DFT results

* (0001) surface of β-Si3N4 covered with NH2 (6.0 nm⁻²) and NH (6.0 nm⁻²), reaction N-H* + AlMeCl2 → N-AlCl2* + CH4 (first ligand exchange), in-plane supercell area of 1.50 nm²: r²SCAN+rVV10 (remark: charges from the smooth valence density) AIM charge of the reacting N atom in the transition structure -1.89 e, AIM charge of the reacting H atom in the transition structure 0.32 e, AIM charge of the reacting Al atom in the transition structure 2.39 e, AIM charge of the reacting C atom in the transition structure -0.59 e